Relaxed structures from a DFT study of O on P's site at the In core of the Lomer edge dislocation in InP (F-43m)

They can include metastable forms and reference structures, such as a clean host or a free molecule. Learned potentials proposed many of the starting structures, and made any amorphous part.

The defect in the dipole's cell (In280OP279, charge +2, net moment 1 μB), relaxed in r2SCAN:
560
Lattice="20.6708 -20.9767 -2.0937 20.6722 20.9767 2.0832 0 0 16.707" pbc="T T T"
In 20.705 -18.761 -0.007
P 22.866 -17.258 -0.007
P 18.731 -17.208 -0.007
In 21.262 -12.772 -0.005
In 25.401 -12.805 -0.003
In 17.207 -12.647 -0.004
In 13.134 -12.459 -0.004
P 23.349 -11.266 -0.005
P 27.554 -11.344 -0.007
P 19.28 -11.2 -0.004
P 11.022 -11.108 -0.002
P 15.227 -11.098 -0.006
In 8.937 -6.957 0.007
In 13.064 -6.885 -0.027
In 17.196 -6.845 0.002
In 21.201 -6.743 -0.005
In 25.356 -6.734 -0.006
In 29.584 -6.647 -0.007
In 33.811 -6.645 -0.009
P 10.963 -5.506 -0.014
P 7.008 -5.365 -0.041
P 15.111 -5.447 0.008
P 19.119 -5.228 -0.005
P 23.232 -5.224 -0.006
P 27.413 -5.174 -0.007
P 35.984 -5.172 -0.009
P 31.697 -5.058 -0.008
In 12.405 -1.293 -0.045
In 1.568 -0.764 0.002
In 5.715 -0.827 0.021
In 16.302 -0.836 -0.003
In 20.467 -0.765 -0.005
In 24.681 -0.735 -0.006
In 38.705 -0.735 -0.01
In 28.967 -0.649 -0.008
In 34.422 -0.648 -0.009
P 9.056 -2.567 2.003
In 25.579 14.196 2.049
P 20.229 -20.203 2.083
In 23.127 -15.783 2.081
In 19.004 -15.742 2.083
P 25.299 -14.333 2.076
P 21.113 -14.25 2.083
P 17.117 -14.08 2.084
In 19.296 -9.758 2.087
In 23.366 -9.765 2.085
In 27.549 -9.793 2.082
In 11.027 -9.706 2.084
In 15.205 -9.684 2.073
P 8.917 -8.349 2.088
P 13.105 -8.303 2.059
P 17.266 -8.256 2.091
P 25.449 -8.255 2.082
P 21.313 -8.223 2.084
P 29.621 -8.203 2.081
In 10.988 -4.137 2.099
In 7.054 -4.015 2.097
In 14.978 -4.006 2.079
In 18.896 -3.764 2.082
In 23.013 -3.738 2.082
In 27.26 -3.661 2.081
In 36.126 -3.66 2.08
In 31.693 -3.508 2.08
P 12.94 -2.592 2.076
P 5.25 -2.28 2.091
P 16.78 -2.272 2.082
P 20.873 -2.218 2.082
P 25.041 -2.206 2.082
P 38.342 -2.205 2.078
P 29.362 -2.115 2.081
P 34.024 -2.115 2.079
In 8.537 1.963 2.053
In 13.524 2.018 2.078
In 4.217 2.186 2.087
In 17.831 2.19 2.082
In 22.01 2.214 2.082
In 26.102 2.248 2.082
In 37.286 2.249 2.078
In 29.918 2.756 2.081
In 33.471 2.756 2.08
P 11.021 3.208 2.079
P 6.492 3.574 2.062
P 15.575 3.607 2.078
P 19.853 3.722 2.082
P 23.985 3.765 2.082
P 27.81 4.068 2.081
P 35.578 4.069 2.079
P 31.694 4.469 2.081
In 8.946 8.023 2.086
In 13.102 8.022 2.085
In 17.321 8.177 2.084
In 21.46 8.212 2.083
In 25.502 8.318 2.081
In 29.584 8.516 2.082
P 11.024 9.614 2.086
P 15.166 9.635 2.084
P 19.373 9.717 2.083
P 23.444 9.786 2.08
P 27.481 9.863 2.083
In 17.372 14.247 2.083
In 21.536 14.245 2.078
P 19.501 15.758 2.081
P 23.621 15.765 2.077
In 9.649 -1.197 4.11
In 12.385 -1.195 4.139
P 25.475 12.764 4.143
In 20.703 -18.757 4.171
P 22.865 -17.258 4.171
P 18.729 -17.205 4.173
In 21.264 -12.775 4.172
In 25.409 -12.822 4.171
In 17.202 -12.642 4.169
In 13.134 -12.456 4.173
P 23.357 -11.276 4.171
P 27.554 -11.349 4.17
P 19.281 -11.203 4.175
P 11.024 -11.102 4.172
P 15.224 -11.088 4.164
In 8.932 -6.948 4.173
In 13.099 -6.932 4.165
In 17.184 -6.827 4.173
In 21.2 -6.743 4.171
In 25.355 -6.734 4.17
In 29.581 -6.647 4.169
In 33.804 -6.647 4.168
P 11.008 -5.574 4.155
P 6.942 -5.429 4.18
P 15.097 -5.423 4.169
P 19.119 -5.225 4.171
P 23.231 -5.224 4.17
P 27.412 -5.173 4.17
P 35.974 -5.173 4.168
P 31.693 -5.058 4.169
In 1.561 -0.761 4.176
In 5.71 -0.841 4.172
In 16.327 -0.835 4.167
In 20.478 -0.763 4.17
In 24.685 -0.735 4.171
In 38.699 -0.734 4.167
In 28.967 -0.648 4.17
In 34.419 -0.647 4.168
P 7.926 0.619 4.168
P 14.108 0.624 4.168
P 3.751 0.743 4.175
P 18.291 0.746 4.171
P 22.482 0.771 4.171
P 26.698 0.828 4.171
P 36.688 0.83 4.167
P 30.577 1.376 4.169
P 32.81 1.376 4.169
In 11.021 4.82 4.165
In 6.675 5.08 4.163
In 15.384 5.104 4.17
In 19.593 5.199 4.17
In 23.71 5.229 4.171
In 27.695 5.501 4.17
In 35.693 5.502 4.167
In 31.695 5.821 4.169
P 8.922 6.446 4.17
P 13.123 6.448 4.17
P 17.43 6.662 4.171
P 21.608 6.733 4.17
P 25.596 6.89 4.171
P 29.589 7.129 4.171
P 33.8 7.131 4.168
In 11.025 11.178 4.174
In 15.172 11.186 4.172
In 19.361 11.222 4.17
In 23.444 11.248 4.158
In 27.485 11.266 4.167
P 17.274 12.726 4.171
P 13.099 12.775 4.173
P 21.415 12.766 4.167
In 19.698 17.239 4.173
In 23.809 17.215 4.175
P 21.833 18.761 4.173
In 11.012 -4.191 6.24
P 9.101 -2.592 6.218
P 12.934 -2.607 6.209
In 13.521 2.023 6.248
P 23.444 9.793 6.247
P 20.236 -20.204 6.26
In 23.128 -15.784 6.26
In 19 -15.737 6.261
P 21.114 -14.251 6.26
P 25.299 -14.333 6.266
P 17.113 -14.073 6.261
In 19.292 -9.751 6.26
In 23.366 -9.765 6.256
In 27.548 -9.793 6.257
In 11.023 -9.705 6.261
In 15.217 -9.7 6.26
P 8.915 -8.345 6.26
P 13.118 -8.326 6.259
P 25.448 -8.255 6.258
P 17.262 -8.247 6.261
P 21.312 -8.222 6.258
P 29.619 -8.203 6.257
In 7.048 -4.013 6.268
In 14.996 -4.015 6.263
In 18.898 -3.765 6.259
In 23.013 -3.739 6.259
In 27.259 -3.661 6.258
In 36.125 -3.661 6.256
In 31.692 -3.508 6.257
P 5.257 -2.271 6.265
P 16.781 -2.267 6.261
P 20.873 -2.217 6.26
P 25.04 -2.206 6.259
P 38.343 -2.204 6.255
P 29.361 -2.116 6.258
P 34.024 -2.115 6.256
In 8.536 2.016 6.251
In 4.218 2.189 6.26
In 17.83 2.195 6.256
In 22.009 2.216 6.259
In 26.102 2.249 6.26
In 37.285 2.251 6.255
In 29.917 2.757 6.258
In 33.47 2.757 6.258
P 11.024 3.222 6.258
P 6.48 3.597 6.268
P 15.572 3.61 6.265
P 19.854 3.726 6.261
P 23.984 3.767 6.261
P 27.809 4.069 6.259
P 35.578 4.07 6.257
P 31.693 4.471 6.258
In 8.945 8.015 6.262
In 13.1 8.018 6.26
In 17.319 8.175 6.26
In 21.461 8.215 6.255
In 25.502 8.323 6.257
In 29.583 8.524 6.255
P 11.022 9.61 6.262
P 15.163 9.632 6.26
P 19.371 9.717 6.258
P 27.479 9.871 6.256
In 25.525 14.148 6.258
In 17.359 14.243 6.261
In 21.512 14.236 6.26
P 19.481 15.754 6.261
P 23.591 15.751 6.26
In 20.707 -18.76 8.349
P 22.87 -17.26 8.349
P 18.732 -17.207 8.348
In 21.261 -12.773 8.346
In 25.4 -12.804 8.345
In 13.133 -12.456 8.35
P 23.348 -11.266 8.346
P 27.553 -11.344 8.346
P 19.279 -11.201 8.346
In 8.936 -6.949 8.346
In 17.185 -6.828 8.349
In 21.2 -6.744 8.347
In 25.354 -6.734 8.346
In 29.581 -6.647 8.345
In 33.804 -6.647 8.344
P 11.008 -5.563 8.343
P 6.941 -5.436 8.347
P 19.118 -5.225 8.348
P 23.23 -5.224 8.348
P 27.411 -5.174 8.346
P 35.974 -5.173 8.344
P 31.693 -5.058 8.345
In 12.5 -1.352 8.345
In 16.318 -0.833 8.347
In 20.47 -0.765 8.348
In 24.681 -0.735 8.347
In 38.703 -0.734 8.343
In 28.966 -0.648 8.346
In 34.42 -0.648 8.345
P 18.277 0.751 8.349
P 22.475 0.77 8.348
P 26.695 0.827 8.347
P 36.691 0.829 8.344
P 30.577 1.375 8.345
P 32.81 1.375 8.345
In 19.596 5.205 8.349
In 23.71 5.233 8.348
In 27.696 5.505 8.346
In 35.693 5.503 8.345
In 31.693 5.824 8.345
P 21.61 6.741 8.349
P 25.595 6.895 8.347
P 29.588 7.136 8.346
P 33.8 7.133 8.345
In 11.022 11.177 8.349
In 15.167 11.184 8.349
In 19.35 11.217 8.349
In 23.42 11.223 8.347
In 27.486 11.266 8.346
P 17.266 12.723 8.349
P 25.448 12.728 8.346
P 13.095 12.774 8.35
P 21.403 12.758 8.348
In 19.699 17.239 8.348
In 23.812 17.211 8.347
P 21.839 18.761 8.348
In 17.2 -12.641 8.352
P 11.023 -11.101 8.351
P 15.222 -11.088 8.357
In 13.095 -6.934 8.351
P 15.094 -5.425 8.351
In 9.529 -1.362 8.39
In 1.569 -0.763 8.352
In 5.719 -0.839 8.35
P 7.986 0.609 8.358
P 14.05 0.615 8.351
P 3.764 0.748 8.353
In 11.021 4.82 8.352
In 6.676 5.083 8.367
In 15.385 5.109 8.352
P 8.923 6.447 8.355
P 13.122 6.449 8.352
P 17.432 6.666 8.351
P 20.235 -20.207 10.438
In 23.125 -15.78 10.435
In 19.001 -15.74 10.436
P 25.287 -14.317 10.433
P 21.111 -14.248 10.435
P 17.114 -14.078 10.438
In 19.295 -9.758 10.434
In 23.364 -9.761 10.435
In 27.548 -9.791 10.434
In 11.026 -9.708 10.441
In 15.203 -9.684 10.447
P 8.919 -8.346 10.434
P 17.264 -8.256 10.431
P 25.448 -8.254 10.435
P 21.309 -8.22 10.436
P 29.621 -8.201 10.434
In 10.985 -4.201 10.441
In 7.04 -4.025 10.425
In 14.985 -4.011 10.437
In 18.89 -3.765 10.437
In 23.009 -3.738 10.436
In 27.258 -3.661 10.434
In 36.127 -3.661 10.432
In 31.693 -3.508 10.433
P 5.257 -2.273 10.435
P 16.77 -2.265 10.438
P 20.866 -2.217 10.437
P 25.037 -2.206 10.436
P 38.345 -2.205 10.432
P 29.361 -2.116 10.434
P 34.025 -2.116 10.433
In 4.223 2.188 10.446
In 17.825 2.193 10.441
In 22.007 2.216 10.437
In 26.101 2.249 10.435
In 37.287 2.25 10.432
In 29.917 2.757 10.433
In 33.47 2.756 10.433
P 11.021 3.218 10.45
P 15.565 3.603 10.439
P 19.85 3.723 10.437
P 23.982 3.766 10.436
P 27.809 4.069 10.433
P 35.578 4.069 10.433
P 31.694 4.47 10.433
In 8.946 8.024 10.44
In 13.1 8.023 10.439
In 17.32 8.178 10.439
In 21.462 8.215 10.442
In 25.502 8.323 10.436
In 29.583 8.523 10.436
P 11.023 9.615 10.439
P 15.164 9.635 10.439
P 19.372 9.718 10.44
P 23.444 9.793 10.447
P 27.48 9.871 10.436
In 25.521 14.144 10.437
In 17.359 14.243 10.437
In 21.511 14.235 10.436
P 19.481 15.754 10.436
P 23.591 15.751 10.435
P 13.102 -8.301 10.461
P 12.907 -2.615 10.487
In 8.555 1.96 10.484
In 13.508 2.021 10.45
P 6.504 3.567 10.463
P 9.079 -2.599 10.563
In 20.702 -18.758 12.525
P 22.861 -17.255 12.524
P 18.728 -17.207 12.525
In 21.261 -12.773 12.524
In 25.401 -12.804 12.523
In 17.204 -12.645 12.526
In 13.134 -12.458 12.527
P 23.348 -11.265 12.523
P 27.553 -11.342 12.523
P 19.279 -11.201 12.524
P 11.022 -11.107 12.527
P 15.225 -11.094 12.529
In 8.931 -6.969 12.525
In 17.193 -6.843 12.518
In 21.199 -6.742 12.525
In 25.355 -6.733 12.524
In 29.583 -6.646 12.523
In 33.811 -6.645 12.522
P 15.104 -5.442 12.513
P 19.115 -5.226 12.526
P 23.23 -5.223 12.524
P 27.412 -5.173 12.523
P 35.984 -5.172 12.522
P 31.697 -5.058 12.522
In 1.567 -0.764 12.529
In 5.71 -0.827 12.515
In 16.303 -0.836 12.531
In 20.466 -0.764 12.526
In 24.68 -0.735 12.524
In 38.705 -0.735 12.52
In 28.966 -0.648 12.523
In 34.422 -0.648 12.521
P 14.057 0.608 12.534
P 3.751 0.745 12.532
P 18.271 0.742 12.527
P 22.474 0.768 12.524
P 26.695 0.827 12.523
P 36.692 0.827 12.521
P 30.577 1.375 12.521
P 32.81 1.375 12.521
In 11.02 4.83 12.534
In 6.664 5.109 12.525
In 15.383 5.108 12.527
In 19.592 5.2 12.526
In 23.71 5.23 12.525
In 27.695 5.5 12.522
In 35.692 5.502 12.521
In 31.694 5.821 12.521
P 8.921 6.455 12.529
P 13.123 6.453 12.528
P 17.43 6.664 12.526
P 21.607 6.732 12.526
P 25.596 6.891 12.523
P 29.588 7.13 12.521
P 33.799 7.132 12.521
In 11.025 11.181 12.528
In 15.173 11.188 12.528
In 19.361 11.223 12.528
In 23.443 11.247 12.537
In 27.487 11.267 12.524
P 17.274 12.727 12.528
P 13.099 12.777 12.528
P 21.416 12.767 12.53
In 19.701 17.239 12.524
In 23.812 17.214 12.519
P 21.838 18.762 12.523
In 13.071 -6.899 12.556
P 10.964 -5.529 12.565
P 7.012 -5.363 12.57
In 12.391 -1.264 12.593
P 7.965 0.534 12.593
P 25.475 12.762 12.552
In 9.642 -1.342 12.765
P 20.235 -20.207 14.611
In 23.124 -15.779 14.613
In 19.001 -15.741 14.613
P 25.284 -14.314 14.613
P 21.11 -14.247 14.613
P 17.115 -14.078 14.614
In 19.295 -9.756 14.613
In 23.365 -9.762 14.613
In 27.548 -9.791 14.612
In 11.021 -9.713 14.617
In 15.215 -9.693 14.617
P 8.918 -8.349 14.622
P 13.109 -8.323 14.621
P 17.266 -8.252 14.613
P 25.449 -8.254 14.612
P 21.311 -8.221 14.613
P 29.622 -8.201 14.611
In 10.927 -4.086 14.624
In 15.014 -4.064 14.617
In 7.322 -3.884 14.62
In 18.888 -3.763 14.615
In 23.01 -3.738 14.613
In 27.26 -3.661 14.612
In 36.146 -3.66 14.61
In 31.7 -3.509 14.611
O 9.177 -2.728 14.609
P 12.962 -2.668 14.613
P 5.418 -2.264 14.62
P 16.762 -2.275 14.616
P 20.867 -2.219 14.614
P 25.039 -2.206 14.612
P 38.377 -2.21 14.609
P 29.365 -2.116 14.611
P 34.037 -2.118 14.61
In 8.499 2.038 14.622
In 13.513 2.028 14.62
In 4.21 2.191 14.62
In 17.826 2.191 14.615
In 22.007 2.214 14.613
In 26.101 2.248 14.612
In 37.285 2.25 14.608
In 29.917 2.755 14.61
In 33.469 2.756 14.61
P 11.009 3.223 14.617
P 6.459 3.618 14.617
P 15.569 3.609 14.615
P 19.85 3.722 14.614
P 23.983 3.764 14.612
P 27.809 4.067 14.61
P 35.577 4.069 14.609
P 31.693 4.469 14.61
In 8.946 8.026 14.618
In 13.101 8.024 14.617
In 17.32 8.178 14.614
In 21.46 8.211 14.613
In 25.505 8.32 14.612
In 29.584 8.516 14.61
P 11.024 9.616 14.616
P 15.166 9.635 14.615
P 19.373 9.717 14.614
P 23.444 9.785 14.614
P 27.483 9.867 14.61
In 17.373 14.248 14.616
In 21.537 14.245 14.618
In 25.579 14.196 14.644
P 19.502 15.759 14.616
P 23.623 15.767 14.619
In 9.647 -1.349 16.515
P 7.969 0.535 16.647
P 14.053 0.602 16.696
P 3.752 0.744 16.705
P 18.273 0.74 16.701
P 22.475 0.768 16.701
P 26.696 0.826 16.7
P 36.692 0.827 16.696
P 30.577 1.375 16.699
P 32.811 1.375 16.698
In 11.02 4.825 16.706
In 6.662 5.113 16.708
In 15.386 5.112 16.702
In 19.594 5.2 16.702
In 23.71 5.229 16.701
In 27.696 5.499 16.699
In 35.693 5.502 16.698
In 31.694 5.819 16.699
P 8.921 6.454 16.705
P 13.123 6.452 16.704
P 17.433 6.666 16.702
P 21.608 6.733 16.701
P 25.597 6.889 16.699
P 29.588 7.129 16.699
P 33.799 7.13 16.698
In 11.025 11.18 16.705
In 15.173 11.188 16.703
In 19.36 11.221 16.702
In 23.434 11.234 16.7
In 27.493 11.257 16.702
P 17.275 12.726 16.703
P 25.469 12.738 16.7
P 13.1 12.776 16.704
P 21.415 12.764 16.701
In 19.75 17.245 16.703
In 23.927 17.222 16.703
P 21.92 18.75 16.702
